DFT results

compound  symmetry  theory  remark  formation energy from the elements [eV/atom]
NbAu2  I4/mmm  HSE  doubtful: it includes the strain energy of another functional's geometry  -0.01
Cu2Ge2STe3  R3m  optB88-vdW  doubtful: it includes the strain energy of another functional's geometry  -0.05
In3Ga3Sb2P4  Cm  GGA-PBEsol  -  -0.17
TaPt  Cmcm  HSE  -  -0.69
Ga3AlSb2As2  Pmm2  PET-MAD-S 1.6 (machine-learned potential)  -  -0.33
CaAl2Te2Se2  Pnc2  MACE-MPA-0+D3(BJ) (machine-learned potential)  -  -0.98
Cu2GeS2Se  Imm2  HSE  -  -0.42
Al8PAs5Sb2  R3m  mBEEF  doubtful: it includes the strain energy of another functional's geometry  -0.54